Computed values

1T-VBr2, two-dimensional (2D) nanosheet, 1 layer thick / GW (G₀W₀@r2SCAN) (remark: not the ground state) / theoretical band gap 4.70 eV
monoclinic In4AlP3SbAs (Cm, #8) / DFT-HSE06 / theoretical band gap 0.82 eV
monoclinic CoPdNi3 (010) (Cm, #8), film thickness 7.6 Å / DFT-HSE06 / theoretical band gap 0.00 eV
cubic Cr4AgZnTe8 (F-43m, #216) / PBEsol+DMFT / theoretical band gap 0.00 eV